First-principles data

| compound | space group | system | functional | remark | result |
|---|---|---|---|---|---|
| melt-quenched amorphous InGaZnO4 (quench rate 3 K/ps) | - | O atom (bonded to 1 In, 2 Ga and 1 Zn; 2.81 Å from the defect) at an O vacancy (charge 0; the missing O was bonded to 1 In, 1 Ga and 2 Zn; nearest metals In at 1.5 Å, Ga at 1.8 Å, Zn at 2.2 Å, Zn at 2.7 Å and Ga at 3.5 Å) | LAK on r2SCAN geometries | such values missed their lab check; a learned potential made the glass; includes a lasting rearrangement of the glass | ¹⁷O C_Q -2.87 MHz |
| TS2 (Si–O bond cleavage, SiO2 model cluster Si(OH)3-OSiH3, aqueous F⁻ etchant) | - | 4 further explicit waters, etchant at 1 mol/L, associative path; at this point: Si-O breaks | B3LYP-D4/C-PCM | - | Si–O_LG distance (LG: leaving group) 2.378 Å; imaginary frequency magnitude 98 cm⁻¹ |
| CO⁺ + RhH(CO)2 + 2e⁻ fragmentation channel of gas-phase RhH(CO)3 under electron impact | - | - | B2GP-PLYP-D3(BJ)//ωB97X-D3(BJ) | not checked against measurements | thermodynamic energy threshold E_thr at 0 K 15.61 eV |
| gas-phase reaction V(tBu)Cl3 → VCl3 + tBu | - | - | a collision-limit estimate on ωB97M-V//PBE0-D3(BJ) | not checked against measurements; unsure, as CCSD(T) disagrees | log10 of the upper limit to the high-pressure-limit rate constant (s⁻¹) at 200 °C 3.3; log10 of the upper limit to the high-pressure-limit rate constant (s⁻¹) at 300 °C 6.1; log10 of the upper limit to the high-pressure-limit rate constant (s⁻¹) at 400 °C 8.1 |
| amorphous In-Ga-Zn oxide (In:Ga:Zn = 1:1:4) | - | 11 O atoms (those within 4 Å of the defect) at an O vacancy (charge +2; the missing O was bonded to 1 In, 1 Ga and 1 Zn; nearest metals In at 2.3 Å, Zn at 2.5 Å, Ga at 2.7 Å, In at 3.4 Å and In at 3.5 Å) | DFT-r2SCAN | not checked against measurements; a learned potential made the glass; without the cell's charged background, about 0.2 eV higher per unit of positive charge | average initial-state O 1s core-level binding energy shift relative to the same atoms in the defect-free structure 0.20 eV |
| asymmetric 27.8° grain boundary (2 -8 7)/(-10 4 1) (Σ13) in L12 Al3Li | - | - | RPBE | not checked against measurements; sensitive to the k-points | grain boundary energy (γgb) 0.49 J/m2 |
| gas-phase reaction P(NHtBu)3 → P(NH2)(NHtBu)2 + Me2C=CH2 | - | - | CCSD(T)//PBE0-D3(BJ) | not checked against measurements | enthalpy of activation at 298 K (one step) 285.6 kJ mol⁻¹ |
| 4H-SiC:P (P63mc, 1.56% of C sites, [P] = 7.6×10²⁰ cm⁻³) | - | neutral impurity under periodic boundary conditions, hexagonal-layer site surrounded by 4 Si, site-symmetry group 3m, cell held at the undoped r2SCAN lattice, without spin-orbit coupling | TASK on r2SCAN geometries | the same calculation in HSE06 missed its lab check; another form is close in energy, and other methods may prefer it | computed bandgap shift upon doping, measured between the host-like band edges -0.101 eV |
| wurtzite zinc(II) oxide | - | substitutional nitrogen on the oxygen site, charge +1, spin 1, about C1 symmetry, nucleus: O with 4 Zn at 1.95 to 1.99 Å, 3.17 Å from the atom with the most spin | DFT-HSE06 | this charge is never the stable one | principal component of A(¹⁷O) with the smallest absolute value 0.69 MHz; principal component of A(¹⁷O) with the second-largest magnitude 0.87 MHz; ¹⁷O A-tensor eigenvalue of largest magnitude -9.30 MHz; core contribution to the ¹⁷O Fermi contact term 2.71 MHz |
| clean (10-10)-oriented GaN surface | - | C atom (in CH3In; bonded to 3 H and In) of reacted InMe3 (split into CH3In (on Ga and N), CH3 (on N) and CH3 (on Ga)), adsorbate coverage of 1.01 per nm² | HSE06 ΔSCF on r2SCAN+rVV10 geometries | its lab check passed, but had no case like this; other products may be lower | EB(C 1s) (adsorbate-free surface E_vac = 0, calibrated to one experimental line) 288.95 eV |
| copper (Cu) | Fm-3m | F-P complex formed by replacing two Cu atoms with one F and one P, 108-atom host supercell | DFT-r2SCAN | this method missed its lab check on indium's pairs in Cu and Ag; the two sharing one site, which wasn't tried, may be lower | E_bind for the most energetically favourable geometry found (positive if bound) 0.313 eV |
| one Co atom on free-standing monolayer 1H-MoSe2 with a vacancy of one Mo and all its six Se neighbours | - | - | HSE06+rVV10 on r2SCAN+rVV10 geometries | the same calculation in r2SCAN+rVV10 missed its lab check; includes a lasting relaxation of the sheet; the empty opening is metastable | E_sheet + E_free atom − E_sheet+atom at the most stable site 4.59 eV; energy of the most strongly bound site measured from the adatom state on the pristine sheet -3.47 eV |
| hydroxylated bixbyite In2O3(111) (3.4 bridging OH per nm²) with adsorbed CO | - | molecularly adsorbed at 0.56 per nm² | rev-vdW-DF2//r2SCAN+rVV10 | not checked against measurements; at best metastable, as a reacted form is lower in r2SCAN+rVV10; a bond of the surface opens | adsorption energy, defined as E(adsorbate/surface) − E(surface) − E(free adsorbate) -0.23 eV |
| electron-induced dipolar dissociation of gaseous TaH5 into H⁻ and TaH4⁺ | - | - | r2SCAN-D4//ωB97X-D3(BJ) | not checked against measurements | thermodynamic energy threshold E_thr at 0 K 9.90 eV |
| W | Im-3m | randomly placed Al atoms on W sites, 6.0 per 100 lattice sites | r2SCAN on PBEsol geometries | - | approximate relative contribution of tungsten to the PDOS at EF 100 %; approximate relative contribution of aluminum to the PDOS at EF 0.0 % |
| an adlayer of NH2 on N-terminated ε-TaN(10-11) | - | 1.12 nm² cell | optB88-vdW//rev-vdW-DF2 | not checked against measurements | integral formation energy per adsorbate at 0.9 nm⁻², NH3(g)/H2(g) references -2.02 eV; integral formation energy per adsorbate at 3.6 nm⁻², NH3(g)/H2(g) references -1.98 eV; integral formation energy per adsorbate at 7.1 nm⁻², NH3(g)/H2(g) references -1.54 eV; integral formation energy per adsorbate at 8.9 nm⁻², NH3(g)/H2(g) references -1.29 eV; integral formation energy per adsorbate at 9.8 nm⁻², NH3(g)/H2(g) references -1.15 eV; integral formation energy per adsorbate at 10.7 nm⁻², NH3(g)/H2(g) references -1.00 eV |